Simulation summary

amorphous-phase InGaZnO4, In atom (bonded to 6 O; 3.10 Å from the defect) at interstitial H (charge -1; as H on metal; nearest metals In at 1.9 Å, Zn at 2.1 Å, Ga at 2.1 Å, Zn at 2.3 Å and In at 3.1 Å)
functional: DFT (r2SCAN)
remark: not checked against measurements; a learned potential made the glass; usually not the lowest form at this charge; without the cell's charged background, about 0.2 eV higher per unit of positive charge; with the core hole its sign may differ
In 1s BE shift (initial state only) vs. mean In BE of the defect-free film: 0.20 eV
initial-state ΔBE(In 1s) vs. the same atom without the defect: -0.03 eV